DFT results

amorphous TaB₂ with one Ta atom replaced by Ge, averaged over sites
functional: r²SCAN
remark: not checked against measurements; a learned potential made the glass; only 2 sites gave a value; sites were chosen for an easy hop of the host's atom
binding energy to a neighbouring Ta vacancy (positive if they attract): 0.38 eV

amorphous TaB₂ with one Ta atom replaced by K, averaged over sites
functional: r²SCAN
remark: not checked against measurements; a learned potential made the glass; some hops differ from the host atom's; only 2 sites gave a value; sites were chosen for an easy hop of the host's atom
binding energy to a neighbouring Ta vacancy (positive if they attract): 0.40 eV
activation energy of the vacancy hop relative to Ta's own (barrier difference less binding): -1.67 eV

amorphous Ta₄₀W₃₅Si₂₅ with one Ta atom replaced by Hf, averaged over sites
functional: RPBE on r2SCAN geometries
remark: not checked against measurements; a learned potential made the glass; only 2 sites gave a value; sites were chosen for an easy hop of the host's atom
binding energy to a neighbouring Ta vacancy (positive if they attract): 0.31 eV
barrier to hop into a neighbouring Ta vacancy: 0.53 eV
activation energy of the vacancy hop relative to Ta's own (barrier difference less binding): -0.61 eV